Formula  Space group  System  Functional  Remark  Result
amorphous SiO2 with 4.1 OH per nm²  -  band of the antisymmetric C-H stretch of CH3 bonded to N (the lower in wavenumber of 2 such; 2 modes per cell) at the reacting site before the step O-H* + (O)2Hf(C5H5)(NMe2)* → (O)3Hf(C5H5)* + HNMe2 (earlier: HfCp(NMe2)3 binds at O-H and loses NMe2 as HNMe2, then the grafted group loses NMe2 as HNMe2 to another O-H), 1.5 nm² cell  PBEsol  such values missed their lab check in r2SCAN+rVV10; one small patch, and a learned potential made the glass  intensity-weighted harmonic frequency ΣI_iω_i/ΣI_i 2936 cm-1
the transition state of the gas-phase silylation CoCl2 + Si2H6 → Co(SiH3)Cl + SiH3Cl  -  quartet path  ωB97X-D3(BJ)  -  imaginary frequency magnitude 254 cm-1; r_Co–Si (extra reactant–reactant bond) 2.34 angstrom; MBO of the extra Co–Si bond between the two reactants 0.52; r_Co–H (extra reactant–reactant bond) 1.85 angstrom; MBO of the extra Co–H bond between the two reactants 0.26; Hirshfeld charge of the first reactant fragment -0.11 e
gaseous InO  -  name: indium monoxide  G0W0@ωB97X-D3(BJ)//ωB97X-D3(BJ)  not checked against measurements  binding energy of occupied level 7, counted from the highest, with levels of like energy grouped 13.0 eV; binding energy of occupied level 8, counted from the highest, with levels of like energy grouped 24.3 eV; binding energy of occupied level 9, counted from the highest, with levels of like energy grouped 24.9 eV; binding energy of occupied level 10, counted from the highest, with levels of like energy grouped 26.7 eV; binding energy of occupied level 11, counted from the highest, with levels of like energy grouped 28.6 eV
Si on Hf's site near the interface of amorphous HfO2 on amorphous In3GaZn2O8  -  2.5 Å into the amorphous HfO2 from interface 1, at a site bonded to 8 O  HSE06  one site in one model; a metastable level; the glass itself may hold the carrier; involves a charge at which the stack's own anions bond to each other; not converged with the cell's size; this method missed its lab check  trap energy ET − EV for the +3/+2 transition, with respect to the a-HfO2 valence band 0.60 eV; separation between the amorphous HfO2 conduction-band edge and the +3/+2 trap level, EC − Et 4.95 eV
InGaZnO4  -  recoiling O atom, layered, Ga/Zn-ordered structure, axes b < a < c, bonded to 3 In and 1 Zn, 182-atom cell at 0 K, kicked along [0.04 1 0.49], 31° from pointing at a bonded neighbour, on a line that passes 1.1 Å from the O atom 2.6 Å ahead, one trajectory after a recoil of 20.6 eV  RPBE on r²SCAN geometries  not checked against measurements; may be off, as a trajectory didn't conserve energy well  maximum potential energy along the trajectory relative to the perfect crystal 15.62 eV
C2H4 adsorbed on the clean Cu(100) surface  -  molecular adsorption, coverage 0.99 nm⁻²  rev-vdW-DF2  -  shortest interfacial C-Cu bond, adsorbate C to substrate Cu 2.23 angstrom
rutile titania  -  Zn_Ti, M_tot = 1 μ_B at q = -1, M_tot = 0 μ_B at q = -2  HISS  one charge is never the lowest (negative U); depends on the cell's size; the host itself traps this carrier about as well; this method missed its lab check  E(-/2-) - E_VBM 0.88 eV; E_CBM - E(-/2-) 3.28 eV
dititanium nitride (Ti2N)  P42/mnm  dissolved Na, chemical-potential range limited by precipitation of the pure elements or by vacancies forming spontaneously, without other compounds as competing phases  RPBE on r²SCAN geometries  not checked against measurements  Q_int (equilibrium, Ti-rich, from the most stable site) 2.59 eV; Q_int (equilibrium, N-rich, from the most stable site) 4.36 eV
clean Co(0001)  -  surface Co atom (bonded to H and 9 Co; level with the adsorbate-free surface's top heavy atom; one of 2 alike) beside the adsorbed product of the step NH3 → NH2* + H* (NH3 dissociates at a bond to H), θ = 1.19 nm⁻²  r²SCAN ΔSCF on r²SCAN+rVV10 geometries  the product may have lower forms; about the mean of a spin-split line  ΔEB(Co 2p3/2) relative to the substrate line -0.04 eV; initial-state component of the Co 2p3/2 binding energy shift with respect to the substrate line -0.07 eV; final-state (screening) contribution to the Co 2p3/2 binding energy shift from the substrate line 0.03 eV
H-terminated Ge(001)-(2×1) except at the reaction site  -  reaction I* + H* → HI(g) (recombinative desorption) at neighbouring atoms of two dimers in one row (Ge-I and Ge-H), 2.56 nm² surface cell  RPBE//r²SCAN+rVV10  not checked against measurements  energy of reaction to the separated products 1.89 eV
Si substituting for Ti at the Σ3 (112)[1-10] symmetric tilt grain boundary in rock-salt TiN  -  1 solute atom per 0.88 nm²  r²SCAN  not checked against measurements  solute-induced change in the work of separation per solute atom in the Rice-Wang model, lowest-energy site on either fracture surface (negative = embrittling) -1.17 eV; ΔW_sep (solute at its lowest-energy fracture-surface site) -0.21 J/m²; free surface segregation energy E_seg (bulk TiN substitutional reference, solute in its lowest-energy site on either fracture surface, exothermic negative) -2.20 eV
single W adatom on the Mo(110) surface alloy with 25 at.% Mg in the outermost layer  -  -  r²SCAN+rVV10  the added element's arrangement is assumed  adatom–Mo bond length (shortest) at the most stable site 2.43 angstrom; adsorption height at the most stable site, measured from the clean surface's topmost atom 1.16 angstrom; Bader charge at the most stable site -0.50 e; unsigned Hirshfeld spin moment of the adatom in its ground-state adsorption site 0.00 μB
an O vacancy with added 2 H near the interface of SiO2 on the polar faces of 4H-SiC  -  0.7 Å into the amorphous SiO2 from interface 2, the C face, (000-1), of 4H-SiC against SiO2  HISS  one site in one model; not checked against measurements  binding energy of 2 H relative to free atoms (positive = bound), in charge state 0 before and after 6.68 eV; binding energy (positive if bound) relative to 2 free H atoms (Fermi level at the VBM of 4H-SiC) 6.68 eV; binding energy (positive if bound) relative to 2 free H atoms (Fermi level at mid-gap of 4H-SiC) 6.68 eV; binding energy (positive if bound) relative to 2 free H atoms (Fermi level at the CBM of 4H-SiC) 6.68 eV
AlNTi2  P63/mmc  Cl interstitial migration, fastest diffusion direction, in the (001) plane, p(HCl) = p(H2) = 1 bar, assuming a dilute solution and no compound formation  r²SCAN + harmonic transition-state theory  not checked against measurements; one saddle of the network is mostly a move of host atoms, with an assumed prefactor  common logarithm of the permeability coefficient in atoms per metre per second at 100 °C -42.7; common logarithm of the permeability coefficient in atoms per metre per second at 400 °C -16.1; common logarithm of the permeability coefficient in atoms per metre per second at 800 °C -3.7
B interstitial diffusion within the plane of the Σ3 (111)[1-10] symmetric tilt GB in CsCl-type RuAl  -  -  PBEsol  not checked against measurements; some host atoms leave their sites in the lowest form  defect formation energy at the boundary minus that of the same defect in bulk RuAl -0.25 eV
Ge dangling bond (backed by three O) with added O near the interface of GeO2 on Ge(001)  -  3.6 Å into the a-GeO2 from interface 2  TASK  one site in one model; one charge is only metastable; a lower structure may be missing; the passivant also bonds to other atoms; its rebonding leaves an atom further out short of a bond; the same calculation in HSE06 missed its lab check  thermodynamic transition level ε(+1/0) relative to the Ge valence band maximum -0.06 eV
ligand-exchange pathway from SiH2I2 + In(CH3)3 to SiHI2CH3 + InH(CH3)2 in the gas phase  -  -  CCSD(T)//ωB97X-D3(BJ)  not checked against measurements; part of the path wasn't followed, so the barrier may be higher; its basis overbinds saddles with such heavy atoms, so the barrier is probably too low  singlet TS enthalpy at 298 K with respect to the isolated reactants 65.8 kJ/mol
Ag substituting for Al at the Σ5 (310)[001] symmetric tilt grain boundary in θ-CuAl2  -  1.1 solute atoms per nm²  LAK + Landauer transport  the same calculation in r2SCAN missed its lab check on pure metals' clean boundaries; may include another fault beside the boundary; may not be converged  additional specific resistance due to the solute 0.065 fΩ m²; specific resistance (resistance × area) 0.589 fΩ m²; average probability of electron reflection 34.9 %; Landauer–Büttiker conductance per unit area 0.5924 ×10¹⁵ S/m²
Sn on 1L 1T-PtS2 (one adsorbed atom)  -  -  transition-state theory on PBEsol with r²SCAN+rVV10's prefactor  the same calculation in r2SCAN+rVV10 missed its lab check on barriers; only a scale, as the barrier is under 3 kT  adatom hop rate per path along the easy diffusion direction at 25 °C 2.4e+11 s⁻¹; adatom hop rate per path along the easy diffusion direction at 100 °C 4e+11 s⁻¹; adatom hop rate per path along the easy diffusion direction at 250 °C 7.1e+11 s⁻¹; adatom hop rate per path along the easy diffusion direction at 400 °C 9.9e+11 s⁻¹
alpha-gallium(III) nitride  -  Fe_Ga–P_N complex, charge +1, spin 2, about C3v symmetry, nucleus: N with 1 Fe at 1.91 Å and 3 Ga at 1.96 to 1.98 Å, 1.91 Å from the atom with the most spin, mean of 3 alike  PBEsol on HSE06 geometries  may be spin-contaminated  isotropic part of the nitrogen-14 hyperfine tensor 3.26 MHz; nitrogen-14 anisotropic hyperfine parameter (A∥ − a)/2 0.79 MHz; e²Qq/h (¹⁴N) 0.63 MHz; atomic spin population (Voronoi partitioning) 0.172 electrons
monoclinic ZrO2(-111), bare  -  reaction AlMe2(OiPr) → AlMe(OiPr)* + Me* (dissociative adsorption), 1.33 nm² supercell  transition-state theory on HSE06-D3(BJ)//r²SCAN+rVV10  r2SCAN+rVV10 missed its lab check on barriers  log10 surface reaction rate constant (s⁻¹, from the adsorbed state, 100 °C) 4.6; log10 surface reaction rate constant (s⁻¹, from the adsorbed state, 200 °C) 6.3; log10 surface reaction rate constant (s⁻¹, from the adsorbed state, 300 °C) 7.4; log10 surface reaction rate constant (s⁻¹, from the adsorbed state, 400 °C) 8.2
transition state for gas-phase ligand exchange between Ti(CH3)Cl3 and AlCl3 to give TiCl4 and Al(CH3)Cl2  -  along the singlet reaction coordinate  ωB97X-D3(BJ)  -  imaginary frequency magnitude 46 cm-1; Hirshfeld charge of the first reactant fragment 0.07 e
vacuum-separated HfO2 (100) slab containing 6 cation planes and constructed from the non-centrosymmetric orthorhombic structure (space group Pca2_1)  -  polar axis: c, adsorbate: O as peroxide, atoms added per face per cell: 2, cell area: 25 Å²  r²SCAN+rVV10  not checked against measurements; the bare film is only metastable  adsorption energy per O atom as peroxide, relative to the bare film and O2 (negative if favorable) 0.306 eV; ionisation energy change ΔIE from the bare film (bulk band-edge reference, two-face average) 1.09 eV
AlMo3  Pm-3n  vacancy-mediated Ge diffusion, from substitutional Ge on the Mo sublattice plus an Mo vacancy, the most stable pair having Ge on an Al site  r²SCAN  -  Bader charge on Ge at the saddle point -0.76 e; magnetic moment of Ge at the transition state 0 μB; relaxation volume at the saddle point -1.2 Å^3; shortest Ge–Mo separation in the transition-state geometry 2.48 angstrom; shortest Ge–Al separation in the transition-state geometry 3.15 angstrom